First-principles data

r2SCAN+U run on Co7 O20 Te3 (space group P2/m) finished: largest local moment = 0.30 μ_B, Js = 0.04 T, abs((N_↑ − N_↓)/(N_↑ + N_↓)) at EF = 100 %, energetic preference for ferromagnetism over the lowest-lying alternative ordering = 304 meV per magnetic atom
r2SCAN+rVV10 run on As1 La1 Te1 (space group Pnma) finished: density ρ = 6.62 g/cm³, energy relative to competing phases = -57 meV/atom, cohesive energy Ec = 4.77 eV per atom
r2SCAN meta-GGA run on V2B5 (space group Fmmm), no spin finished: density ρ = 4.80 g/cm³, cohesive energy Ec = 6.30 eV per atom, electronic DOS g(EF) = 0.349 per eV per atom
r2SCAN meta-GGA run on Co1 Ga1 Sc2 (space group P4/mmm) finished: mean atomic volume = 17 Å3/atom
r2SCAN+rVV10 run on K1 O1 Te2 Ti2 (space group P4/mmm) finished: largest local moment = 0.64 μ_B, Js = 0.00 T, abs((N_↑ − N_↓)/(N_↑ + N_↓)) at EF = 0.00 %, energetic preference for ferromagnetism over the lowest-lying alternative ordering = -61 meV per magnetic atom
r2SCAN, against HSE06's band edges run on Mg13TeS12 (space group C2/m), interstitial H finished: formation energy of interstitial H⁺ with the Fermi level at the valence band maximum = 1.42 eV
r2SCAN+rVV10 run on Br12 Ge3 Sc2 (space group Pm) finished: mean atomic volume = 30 Å3/atom
DFT (PBEsol) run on Hf3Ti2C (space group P63/mmc) finished: net magnetic moment μ = 0.0 μB per atom